Computed values

formula & space group & system & method & remark & result \\
\hline
bare (101̄0)-oriented β-Si₃N₄ surface & - & C atom (in a molecule with no bond to the surface; bonded to 3 H and Ga; C-Ga 1.92 Å) of intact adsorbed GaMe3, adsorbed at an areal density of 0.76/nm² & PBEsol ΔSCF on r2SCAN+rVV10 geometries & its lab check passed, but had no case like this; partly dissociated, with a bond stretched by over 18%; at best metastable, as a reacted form is lower; less sure, as electrons probably drifted into a level that the hole pulls down; a charge-transfer final state, so the main line may lie higher & C 1s binding energy (referenced to the vacuum level of the adsorbate-free surface, calibrated to one measured line) 291.79 eV \\
cubic germanium & #227 & Ag interstitial at the perfect screw dislocation, Burgers vector 1/2⟨110⟩, line along ⟨110⟩, core structure: glide set, reconstructed with a double period, one defect per 16.1 Å of line & dielectric-dependent r2SCAN hybrid on r2SCAN geometries & the same calculation in r2SCAN missed its lab check in Si; the clean core has a lower form, which was corrected for; an electronic state is unsure & defect–dislocation binding energy for q = +1, positive for attraction 1.35 eV \\
a-SiO₂ (4.1 OH/nm²) & - & band of the C-H stretch of CH bonded to two C and Ru (5 modes per cell) at the reacting site before the step O-H* + O-Ru(C5H5)* → (O)2Ru* + CpH (earlier: RuCp2 binds at O-H and loses Cp as CpH), simulation cell of 1.5 nm² & rev-vdW-DF2 & such values missed their lab check in r2SCAN+rVV10; one small patch, and a learned potential made the glass & intensity-weighted centroid of the harmonic frequencies 3122 cm-1 \\
amorphous In-Ga mixed oxide with a molar In-to-Ga ratio of 1:2 & - & Ga atom (bonded to 4 O at 1.84 to 1.93 Å), quenched, defect-free, sample ID 6 & LAK on r2SCAN geometries & such values missed their lab check; a learned potential made the glass & nuclear quadrupole coupling constant C_Q of ⁷¹Ga 21.2 MHz \\
orthorhombic hafnium(IV) oxide & #29 & Ti_Hf–v_O center, charge -2, spin 1, on the O site with 4 Hf at a mean 2.18 Å, about C1 symmetry, nucleus: O with 3 Hf at 2.03 to 2.13 Å, 3.18 Å from the atom with the most spin & r2SCAN on HSE06 geometries & the electron may be partly the host's own & CQ(¹⁷O) 1.45 MHz; integrated spin magnetization in the atom's Voronoi volume 0.024 electrons \\
bond scission step NH₃* → NH₂* + H* on the Al/Co-terminated (110) facet of CoAl at an initial coverage of 3.3 I* per nm² & - & A = 0.91 nm² & rev-vdW-DF2 & this method missed its lab check on clean surfaces' barriers & ETS − EIS, with the adsorbed reactant as initial state 0.89 eV; reverse activation energy relative to the separately adsorbed products 1.41 eV; ΔEa,app (covered − clean), with gas-phase reference states -0.14 eV \\
F-terminated α-Al₂O₃(0001) (10.2 F/nm²) & - & reaction Al(dmae)2* + F* + Hdmae(g) → Al(dmae)3* + HF(g) (dmae = 2-dimethylaminoethoxide) at a top Al atom (originally bonded to 3 F and 3 O), reconstructed surface, 1.37 nm² cell & rev-vdW-DF2//r2SCAN+rVV10 & not checked against measurements; the surface has many rebuilt forms, and lower ones may exist & ΔE of ligand uptake -0.04 eV \\
a-In–Ga–Zn–O with cation ratio In:Ga:Zn = 1:3:6 & - & Zn atom (neighbours O at 1.88, 1.93 and 2.00 Å; nearest metal Zn at 2.63 Å; 1.56 Å from the defect) at an O vacancy with one H 4.0 Å away (charge 0; as H on metal; the missing O was bonded to 1 Ga and 3 Zn; the metals nearest to the vacant site are Zn at 1.6 Å, Zn at 1.7 Å, Zn at 1.8 Å, Zn at 3.5 Å and Zn at 3.5 Å) & LAK on r2SCAN geometries & a learned potential made the glass; this form is never the stable one in HSE06 & s-projected atomic spin population (PAW sphere) 0.011 electrons; α minus β p-electron population in the atom's PAW sphere 0.035 electrons; d contribution to the atomic spin moment inside the PAW sphere 0.028 electrons \\